First-principles data

compound & method & remark & E$_{TS}$ − E$_{IS}$, with the reactants adsorbed separately as the initial state [eV] \\
\hline
the reaction cyclo[C(CC)CCH(O)CHCHCH]* + O* → cyclo[C(CC)CCH(O)CCHCH]* + OH* on Mo(111) & optB88-vdW//rev-vdW-DF2 & the same calculation in rev-vdW-DF2 missed its lab check & 1.83 \\
reaction Ru(CH3)Cp(CO)2* + H* → RuCp(CO)2* + CH4* on Ru(0001) & RPBE//rev-vdW-DF2 & the path may rise further; only an estimate, as no saddle converged & 1.10 \\